Crystal	Space group	Case	Method	Remark	Result
magnesium metastannate (MgSnO3)	P4mm	using the MgGeO3 cell parameters	PBE+D3(BJ)	-	mean distance to the nearest neighbour 1.947 Å; mean distance from the Sn site to its 5 nearest neighbours 1.943 Å
Ti2W5	Fmmm	uniaxially strained by +2% along [100], zero transverse strain	PBEsol	-	mean distance to the nearest neighbour 2.732 Å; shortest distance from W to its first shell of neighbours 2.719 Å; longest distance from W to its first shell of neighbours 2.757 Å
Zr3Si3N8	R-3m	uniaxially strained by +1.5% along [11-20], zero transverse strain	PBEsol	-	mean distance to the nearest neighbour 1.975 Å; shortest distance from Zr to its first shell of neighbours 2.019 Å; longest distance from Zr to its first shell of neighbours 2.195 Å
gallium selenide (GaSe)	-	ultrathin sheet, biaxially strained in plane by +2.4%	PBEsol	-	mean distance to the nearest neighbour 2.460 Å; height between the outermost atoms 4.699 Å; shortest distance from Se to its first shell of neighbours 2.484 Å; longest distance from Se to its first shell of neighbours 2.484 Å
tantalum disulfide (TaS2)	-	ultrathin sheet, biaxially strained in plane by +3.2%	LDA	-	mean distance to the nearest neighbour 2.465 Å; height between the outermost atoms 2.964 Å; shortest distance from Ta to its first shell of neighbours 2.465 Å; longest distance from Ta to its first shell of neighbours 2.465 Å
AuSbS2	C2/c	using the AgSbS2 cell parameters	PBE	-	mean distance to the nearest neighbour 2.410 Å; mean distance from the Au site to its first shell of neighbours 2.603 Å
Ge2BiSbTe5	R3m	+3% [11-20]/[0001] shear strain	rev-vdW-DF2	-	mean distance to the nearest neighbour 2.967 Å; shortest distance from Te to its first shell of neighbours 2.837 Å; longest distance from Te to its first shell of neighbours 3.275 Å
In2Ga4P5As	Cm	uniaxially strained by -3.6% along [100], zero transverse strain	PBEsol	-	mean distance to the nearest neighbour 2.364 Å; shortest distance from Ga to its first shell of neighbours 2.289 Å; longest distance from Ga to its first shell of neighbours 2.396 Å
SnSi7	Pm	(100) in-plane biaxial strain of +1.5%, no out-of-plane cell relaxation	PBE	-	mean distance to the nearest neighbour 2.412 Å; shortest distance from Si to its first shell of neighbours 2.347 Å; longest distance from Si to its first shell of neighbours 2.607 Å
ZrTiTe4	-	ultrathin sheet, biaxially strained in plane by +1.2%	PBEsol	-	mean distance to the nearest neighbour 2.791 Å; height between the outermost atoms 3.564 Å; shortest distance from Zr to its first shell of neighbours 2.865 Å; longest distance from Zr to its first shell of neighbours 2.870 Å
Mo2Nb2Se3Te5	-	sheet	PBE+D3(BJ)	-	mean distance to the nearest neighbour 2.680 Å; height between the outermost atoms 10.57 Å; lattice constant a 3.359 Å; lattice constant b 6.321 Å; mean distance from the Nb site to its 8 nearest neighbours 2.790 Å
cobalt trifluoride (CoF3)	R-3c	+5.4% [11-20]/[0001] shear strain	PBE	doubtful	mean distance to the nearest neighbour 1.885 Å; shortest distance from Co to its first shell of neighbours 1.866 Å; longest distance from Co to its first shell of neighbours 1.919 Å
PbBe4SSe4	Imm2	using the CdBe4SSe4 cell parameters	PBEsol	-	mean distance to the nearest neighbour 2.219 Å; mean distance from the Pb site to its 4 nearest neighbours 2.782 Å
NaLaZr2O6	Imm2	uniaxially strained by +2% along [010], zero transverse strain	PBEsol	-	mean distance to the nearest neighbour 2.151 Å; shortest distance from Zr to its first shell of neighbours 2.076 Å; longest distance from Zr to its first shell of neighbours 2.165 Å
SrVBi2	I4/mmm	(001) in-plane biaxial strain of -1.5%, no out-of-plane cell relaxation	PBEsol	-	mean distance to the nearest neighbour 3.046 Å; shortest distance from Bi to its first shell of neighbours 2.799 Å; longest distance from Bi to its first shell of neighbours 3.455 Å
Ta3NbO10	Pm	+3% shear strain between [100] and [010]	PBE	-	mean distance to the nearest neighbour 1.900 Å; shortest distance from O to its first shell of neighbours 1.797 Å; longest distance from O to its first shell of neighbours 2.238 Å